Simulation summary

Formula; Symmetry; System; Theory; Remark; Result
clean Ge(100)-p(2×2) with buckled dimers; -; "C atom (bonded to O and Co; one of 5 alike) of intact adsorbed dicobalt hexacarbonyl tert-butylacetylene, adsorption density 0.78 nm⁻²"; r2SCAN on r2SCAN+rVV10 geometries; partly dissociated, with a bond stretched by over 18%; "Bader charge on C in the ground state 1.02 e; difference between the highest and lowest initial-state C 1s shifts of like atoms 0.37 eV"
hydrogen-passivated Si(100)-2×1 surface with one hydrogen atom on each dimer atom; -; etch step (*Si)2(*SiH)Si• + Br2(g) → (*Si)2(*SiH)SiBr + Br(g) (the dangling bond taking Br from Br2), in-plane cell area of 1.18 nm²; HSE06-D3(BJ)//r2SCAN+rVV10 with a CCSD(T) cluster correction; "not checked against measurements; its electronic state is in doubt; without the halogen atom's spin-orbit coupling"; reaction energy before product desorption (relative to isolated reactants) -1.97 eV
wurtzite Al0.67Sc0.33N(0001) capacitor with short-circuited Mo(110) electrodes; -; 8 cation planes thick, ordered alloy with zigzag chains of the rarer cation, bcc Mo strained to fit the film, single domain, with 1/3 F added for each outermost cation at its top interface, polarized toward the top interface; LDA on r2SCAN+rVV10 geometries; not checked against measurements; Ez in the film (+z along the out-of-plane polarization) 1.7 MV/cm
the aqueous cleavage of the Si-O bond of Si(OSiH3)3-OSiH3 (a cluster model of SiO2) by H2F3⁻; -; 3 further explicit waters, etchant at 1 mol/L, associative path; PBE0-D3(BJ)/SMD//B3LYP-D4; this method missed its lab check; "Gibbs free energy of activation ΔG‡ at 25 °C for the greatest climb from the reactants or any previously reached minimum 61.8 kJ mol⁻¹; lg(k/s⁻¹) per bond from Eyring theory at 25 °C and c(etchant) = 1 mol/L 2.0"
hydroxylated m-ZrO2(-111) at a bridging OH coverage of 4.5 nm⁻²; -; "surface Zr atom (bonded to 7 O, and to O of the adsorbate; 1.2 Å below the adsorbate-free surface's top heavy atom) beside intact adsorbed CoCp(CO)2, adsorption density 0.75 nm⁻²"; r2SCAN ΔSCF on r2SCAN+rVV10 geometries; "its lab check passed, but had no case like this; less sure, as electrons probably drifted into a level that the hole pulls down; less sure for a transition metal in a compound"; "ΔBE(Zr 3d5/2) vs. the substrate peak 0.49 eV; ΔBE_final(Zr 3d5/2) vs. substrate peak 0.01 eV"
polar orthorhombic hafnium(IV) oxide; Pca2_1; C at the O position neighboring Si at the Hf position, charge +1, at a 4-fold site of O, C1 symmetry, atom: the defect's Si, with 3 O and 1 C as neighbours; r2SCAN; -; "on-site force constant along the stiffest axis (all other atoms fixed) 40.9 eV/Å²; second-largest eigenvalue of the single-atom Hessian (all other atoms frozen) 38.2 eV/Å²; on-site force constant along the softest direction (all other atoms fixed) 27.8 eV/Å²"
amorphous indium zinc oxide with an atomic In:Zn ratio of 1:5; -; "O atom (bonded to 4 Zn; 2.85 Å from the defect) at an O vacancy holding two H (charge 0; as two H on metals; the missing O was bonded to 2 In and 2 Zn; nearest metals Zn at 1.9 Å, In at 2.2 Å, In at 2.5 Å, Zn at 2.7 Å and Zn at 3.6 Å)"; r2SCAN; "such values missed their lab check; a learned potential made the glass"; "¹⁷O quadrupolar coupling constant C_Q 2.60 MHz; EFG asymmetry parameter η 0.78"
Si DB backed by three Si atoms near the Si(001)/HfO2 interface; -; 0.7 Å into the Si from interface 2, the lower (001) face of Si against HfO2, total charge 0, reaction: Si-H → bare Si + H on a nearby anion; r2SCAN; "one path at one site in one model; only H's modes are counted; the same calculation in HSE06 missed its lab check"; "forward-barrier shift from zero-point motion with hydrogen -0.073 eV; ΔE_ZPE‡ (forward, D) -0.051 eV; zero-point shift of the backward barrier, protium -0.180 eV; zero-point energy correction to the reverse barrier for deuterium -0.128 eV; ΔZPE of reaction for H 0.108 eV; change in reaction energy due to zero-point energy, deuterated 0.076 eV"
zinc-blende Si0.5Ge0.5; -; Ga at the Si position neighboring a Si monovacancy, an ordered alloy, charge 0, spin 1/2, about C1 symmetry, nucleus: Ge with 3 Si at 2.40 to 2.41 Å, with the most spin; HSE06; the isotropic part lacks core polarization; "isotropic component of the germanium-73 hyperfine tensor -140 MHz; uniaxial part (A∥ − A_iso)/2 of the Ge-73 hyperfine tensor -19.8 MHz"
ordered GeSe0.75S0.25; P-1; Sr at the Ge position, ordered alloy, 2i site coordinated by 1 S and 2 Se, average bond length 2.53 Å, elemental reservoirs; r2SCAN+rVV10 with HSE06 band edges; "not converged with the cell's size; not checked against measurements"; "defect formation energy with EF halfway between the VBM and CBM -3.88 eV; stable charge state q at midgap EF 0.00 e"
diamond(111), with one H on each top C atom; -; ordered monolayer of the alkyne C10H18 (C-H* + R-C≡CH → C-CH=CHR*, R = octyl), 4.56 molecules per nm², 1 per cell; r2SCAN+rVV10 on rev-vdW-DF2 geometries; not checked against measurements; monolayer formation energy per molecule from the uncoated substrate and the vapor (negative values favorable) -1.92 eV
two-layer MoSSe stack with atomic planes S, Mo, Se, Se, Mo, S from bottom to top, in the intermediate stacking halfway between AbA BcB and AbA CaC; -; P⊥ = 2 GPa, sites bottom → top, anions uppercase; optB86b-vdW; "not checked against measurements; sensitive to the choice of valence shells"; "ΔE (ΔH under pressure) vs. AbA BcB stacking 26.91 meV per unit cell; interlayer spacing d (between the facing atomic planes) 3.116 Å"
the aqueous cleavage of the Si-O bond of Si(OH)3-OSi(OH)3 (a cluster model of SiO2) by HF; -; 3 further explicit waters, etchant at 1 mol/L, associative path; DLPNO-CCSD(T)/CBS//B3LYP-D4 plus ωB97M-V/SMD solvation; this method missed its lab check; Gibbs free energy of association of the separated reactants into the reactant complex at 25 °C 16.2 kJ mol⁻¹
amorphous 3:1:1 indium-gallium-zinc oxide; -; O atom (neighbours Zn at 1.97 Å (which has 4 O), In at 2.10 Å (5 O), In at 2.20 Å (6 O)), defect-free, melt-quenched sample 5, broadened by 1 eV, energy scale aligned to the experimental peak of ZnO; r2SCAN with half a core hole; "not checked against measurements; a learned potential made the glass"; "absolute height of the 1st of 2 peaks in the oxygen K-edge absorption spectrum 1.21 Mb; O K-edge XANES peak height (absolute cross section, 2nd of 2 peaks) 0.95 Mb"
monoclinic gallium sesquioxide; -; Mg at the Ga position neighboring Mg at the Ga position, q = +1, S = 3/2, 6-fold and 6-fold coordinated Ga sites with mean O–Ga distances of 2.00 and 2.00 Å, approximate C1 symmetry; PBEsol on HSE06 geometries; -; "N↑ − N↓ summed over all Ga atoms -0.04 electrons; N↑ − N↓ summed over all Mg atoms -0.01 electrons; N↑ − N↓ summed over all O atoms 3.05 electrons"
Hf-O bond cleavage in the Hf(OH)3-OZr(OH)3 cluster model of doped or mixed HfO2 by H3PO4 in aqueous solution; -; pathway with the entering group first bound to the metal, at 1 M etchant with 3 more explicit waters; PBE0-D3(BJ)/SMD//B3LYP-D4; "this method missed its lab check; includes the metal's uptake of water; the metal may hold too few waters; forms with a further bridge, which can be much lower, were left out"; "Gibbs free energy of association of the separated reactants into the reactant complex at 25 °C -81.7 kJ mol⁻¹; ΔG of TS1 for Hf-O bond formation at 25 °C with respect to the separate reactants -72.8 kJ mol⁻¹; ΔG of the first intermediate (bond unbroken, new non-aqua ligand on the metal) vs. separated reactants at 25 °C -122.5 kJ mol⁻¹; Gibbs free energy of the second intermediate (bond intact, new non-water ligand on the metal) relative to the separated reactants at 25 °C -89.1 kJ mol⁻¹; ΔG‡ for Hf-O bond cleavage via TS3 measured from the separated reactants at 25 °C -73.9 kJ mol⁻¹; Gibbs free energy change from the separated reactants to the product complex at 25 °C -100.4 kJ mol⁻¹"
elemental ruthenium; P6_3/mmc; ordered alloy with calcium at a site fraction x = 1/16 on the ruthenium sublattice, charge-neutral Ru15Ca cell with P-6m2 symmetry, under [0001] uniaxial tensile stress, remaining stresses zero; PBEsol; -; "tensile Cauchy stress σ at a strain of 1% 4.32 GPa; tensile Cauchy stress σ at a strain of 2.5% 10.3 GPa; tensile Cauchy stress σ at a strain of 5% 18.5 GPa; tensile Cauchy stress σ at a strain of 7.5% 24.5 GPa; tensile Cauchy stress σ at a strain of 10% 28.0 GPa; tensile Cauchy stress σ at a strain of 12.5% 30.0 GPa"
molybdenum monophosphide; P-6m2; interstitial B, in equilibrium with B2H6 and H2 at 1 bar each, compound phases excluded; RPBE on rescaled r2SCAN geometries; not checked against measurements; "log₁₀ ceq (dissolved B atoms per host atom, T = 100 °C) -26.2; log₁₀ ceq (dissolved B atoms per host atom, T = 400 °C) -12.3; log₁₀ ceq (dissolved B atoms per host atom, T = 800 °C) -5.7"
a-InGaZnO4 with 6.9 surface OH sites per nm²; -; band of the Zr-O stretch of O bonded to two Zn and Zr (one mode per cell) at the reacting site before the step O-ZrCl3* + H2O → O-ZrCl2(OH)* + HCl (earlier: ZrCl4 binds at O-H and loses Cl as HCl), simulation cell of 1.2 nm²; rev-vdW-DF2; "not checked against measurements; one small patch, and a learned potential made the glass; other bonds also changed, which the equation doesn't show"; absolute IR intensity A per cell (E-field perpendicular to the surface) 96 km/mol
aluminium nitride; P6_3mc; ordered alloy with oxygen at a site fraction x = 1/8 on the nitrogen sublattice, wurtzite, neutral Al8N7O cell (Cm), shear on the (10-10) plane in the [-12-10] direction, other stresses relaxed; r2SCAN; the cell distorts with no load, and only one orientation of that was followed; "total magnetic moment per 16-atom cell at 0% shear strain 0.99 Bohr magnetons; total magnetic moment per 16-atom cell at 1.4% shear strain 1 Bohr magnetons; total magnetic moment per 16-atom cell at 3.5% shear strain 1 Bohr magnetons; total magnetic moment per 16-atom cell at 7% shear strain 1 Bohr magnetons; total magnetic moment per 16-atom cell at 10.5% shear strain 1 Bohr magnetons; total magnetic moment per 16-atom cell at 14% shear strain 1 Bohr magnetons"
carborundum; P6_3mc; C-site Cl at an a-type TED, polytype 4H, 1/3⟨11-20⟩(1-100) slip system, ξ = [0001], minimum-energy core among those found, linear defect density of 1 per 10.1 Å; r2SCAN; -; "nearest-neighbor distance of Cl in bulk, q = +3 2.29 Å; net charge on the chlorine atom from Löwdin population analysis, for the bulk defect with total charge +3 0.14 e"
CH3C(CH3)CH3 adsorbed on Si-terminated tetragonal WSi2(112) precovered with 7.2 N per nm²; -; 1.24 nm² cell; rev-vdW-DF2; the surface itself rearranges; "net charge of the adsorbed species by Bader analysis -0.58 e; adsorbate-induced work function change -0.17 eV; highest harmonic vibrational frequency of the adsorbate 3013 cm-1"
amorphous gallium zinc oxide with an atomic Ga:Zn ratio of 1:2; -; "O atom (bonded to 4 Zn; 2.46 Å from the defect) at an O vacancy (charge 0; the missing O was bonded to 1 Ga and 2 Zn; nearest metals Zn at 1.3 Å, Ga at 1.6 Å, Zn at 2.2 Å, Zn at 3.4 Å and Ga at 3.4 Å)"; HSE06 on r2SCAN geometries; "such values missed their lab check; a learned potential made the glass"; ¹⁷O quadrupolar coupling constant C_Q 3.91 MHz
freestanding ZrO2 membrane with (101) faces and 6 cation layers, derived from the tetragonal P42/nmc polymorph; -; indexed on a 3.6 × 3.6 × 5.2 Å cell, with 2 H2O taken up on each face, doped with 2 La for Zr and 1 O vacancy per 45 Å² cell, dopants in the outermost cation layer; LDA on r2SCAN+rVV10 geometries; "not checked against measurements; includes a lasting rearrangement of the host"; energy of solution of lanthanum from hexagonal La2O3, forming monoclinic ZrO2 -0.872 eV per La
gaseous MoCl2Br3; -; name: tribromodichloromolybdenum; G0W0@ωB97X-D3(BJ)//ωB97X-D3(BJ); not checked against measurements; "BE of occupied level 19 (levels counted from the highest, degeneracies grouped) 24.9 eV; BE of occupied level 20 (levels counted from the highest, degeneracies grouped) 26.2 eV"
bare rutile TiO2(110); -; ordered monolayer of the alcohol C12H26O (R-OH → RO* + H*, R = dodecyl, H* on a surface anion), 5.23 molecules per nm², 2 per cell; rev-vdW-DF2; "this kind of calculation missed its lab check; sensitive to the slab's thickness; not every molecule is bonded to the surface; protons moved, so the layer isn't quite the equation's product"; adlayer thickness from the outermost atom of the uncoated surface to that of the adsorbates, disregarding hydrogen 14.8 Å
amorphous indium zinc oxide with an atomic In:Zn ratio of 5:1; -; "In atom (bonded to 5 O; 2.05 Å from the defect) at an O vacancy (charge +2; the missing O was bonded to 3 In; nearest metals In at 1.9 Å, In at 2.0 Å, In at 2.2 Å, In at 3.7 Å and In at 3.9 Å)"; r2SCAN; "such values missed their lab check, which had only other elements; a learned potential made the glass"; "¹¹⁵In NMR quadrupolar coupling parameter C_Q -353 MHz; EFG asymmetry parameter η 0.74"
fluorinated m-HfO2(-111) with 18.3 F/nm²; -; "reaction HfCl3* + F* + HCl(g) → HfCl4* + HF(g) at a top Hf atom (originally bonded to 6 F; already out on the surface, 6.3 Å from its lattice site), for a reconstructed variant of the surface, lateral cell area 1.31 nm²"; HSE06-D3(BJ)//r2SCAN+rVV10; "not checked against measurements; a state may be metastable; includes a rearrangement of the surface; the surface has many rebuilt forms, and lower ones may exist; the surface is metastable, as it has a lower form"; reaction energy ΔE for taking up the ligand 0.36 eV
O vacancy in the near-interface region of SiO2 on polar-face 4H-SiC; -; 3.5 Å into the amorphous SiO2 from interface 1, the Si face, (0001), of 4H-SiC against SiO2, total charge 0, reaction: Si-Si + NH3 → Si-NH2 + H-Si; RPBE; "one path at one site in one model; the bonds that change differ from those named; not checked against measurements"; reaction energy (negative = exothermic) 0.09 eV
disilicon dinitride oxide; -; knocked-on silicon atom, sinoite structure with axes ordered c < b < a, struck atom with 3 N and 1 O neighbours, 200-atom supercell at 0 K, kicked along [-1 -0.34 0.94], 36° from pointing at a bonded neighbour, on a path that misses the N atom 3.8 Å ahead by 0.9 Å, one trajectory after a 32.6 eV recoil; r2SCAN molecular dynamics; -; "E_kin of the PKA at 37.44 fs 6.01 eV; E_kin of the PKA at 56.47 fs 2.20 eV; E_kin of the PKA at 81.71 fs 1.69 eV; E_kin of the PKA at 124.68 fs 0.68 eV; E_kin of the PKA at 185.62 fs 0.35 eV; E_kin of the PKA at 276.77 fs 0.35 eV"
V_N defect in the interface region of Al2O3 on GaN(0001); -; 0.9 Å deep in GaN, interface 2, N-face (000-1) GaN/Al2O3; HSE06; "one site in one model; includes a wider rearrangement of the stack; the defect moves or rebonds away from this site; an unsure charge correction; this method missed its lab check"; +3/+1 CTL relative to the GaN VBM 1.38 eV
amorphous 2:1:2 indium-gallium-zinc oxide; -; In atom (bonded to 5 O at 2.09 to 2.23 Å), quenched structure 6, no defects; r2SCAN; "such values missed their lab check, which had only other elements; a learned potential made the glass"; "¹¹⁵In NMR quadrupolar coupling parameter C_Q 79 MHz; EFG asymmetry parameter η 0.29"